Computed values

DFT-r2SCAN gives the neutral Ga vacancy (V_Ga) in Ga4 Mg1 Rh2 [P4_2/mnm] (28-atom cell, from the pure elements) a formation energy of 1.4 eV.
optPBE-vdW predicts that neutral N in an interstitial position (N_i) in Ag2 Ca1 Mg4 [P4_2/mnm] (28-atom cell, from the pure elements) (remark: doubtful: it includes the strain energy of another functional's geometry) has a formation energy of -0.5 eV.